DFT results

trigonal CNTiW [P3m1, #156], (11-20) face, 8.6 Å film; DFT (LDA); mean nearest-neighbour (NN) spacing: 2.060 angstrom; slab thickness between the outermost nuclei: 7.022 angstrom; separation of the closest pair of atoms: 1.927 angstrom
orthorhombic O3TlV [Pbcm, #57], N substituting for O (N_O) (site 3 of 3), 1 in 24; DFT (PBEsol); computed largest gap near E_F: 1.495 eV; computed energy gap between occupied and unoccupied states: 0.357 eV
orthorhombic Ge3Pd5Pt [Amm2, #38], (010) face, 5.8 Å film; DFT (PBEsol); WF: 4.71 eV
rhombohedral COTi2 [R-3m, #166]; DFT (PBE); near-Fermi-level density of states (DOS, window half-width ≈ 0.2 eV): 0.416 states/eV per atom
K [Im-3m], (110) surface, 14.8 Å film; DFT (r2SCAN); near-Fermi-level density of states (DOS, window half-width ≈ 0.2 eV): 0.753 states/eV per atom
monoclinic CHf3N2 [C2/m, #12], B substituting for C (BC), 1 in 5; DFT (PBEsol); substitution energy: 0.77 eV
C54 Si2Ti [Fddd, #70], Sb substituting for Si (SbSi), under +2.4% of biaxial strain in the (001) plane, 6.25% Sb; DFT (PBE); lattice parameter a: 4.919 angstrom; unit-cell edge length b: 8.463 angstrom; cell length c: 8.598 angstrom; mean dopant–neighbour distance over the 10 closest atoms: 2.813 angstrom; ΔV_atom/V_atom: 1.011 %
hexagonal CoTe [P63/mmc, #194]; DFT (PBE); near-Fermi-level density of states (DOS, window half-width ≈ 0.4 eV): 0.968 states/eV per atom
orthorhombic As2In3P [Imm2, #44]; PET-OMAD-S (machine-learned potential); ΔE_f: -0.20 eV atom⁻¹
L12 AuCu3 [Pm-3m], (111) surface, 4.3 Å film; DFT (PBEsol); surface energy per unit area: 1.39 J/m^2
trigonal AuGaMg [P31m, #157], Cu substituting for Au (CuAu) (next to 6 Ga and 3 Mg), 1 in 9; DFT (PBEsol); substitution energy: 0.66 eV
trigonal Ge2Si3Sn [P3m1, #156], Sb substituting for Sn (SbSn), 1 in 4; DFT (PBEsol); substitution energy: 0.42 eV